orthorhombic Cd3MoN4 (space group Pmn2_1) by PET-OMat-S (machine-learned potential) → lowest optical phonon frequency at Γ (imaginary shown as negative) 63.44 1/cm
rhombohedral Al6Si5 (space group R-3c), -2.4% biaxial strain in the (0001) plane by r2SCAN → lowest optical phonon frequency at Γ (imaginary shown as negative) 65.89 1/cm
cubic MoMn2Al (space group Fm-3m), -3% biaxial strain in the (001) plane by PBEsol → lowest optical phonon frequency at Γ (imaginary shown as negative) 201.0 1/cm
tetragonal TaIr2Cu (space group P4/mmm) by LDA → lowest optical phonon frequency at Γ (imaginary shown as negative) 107.5 1/cm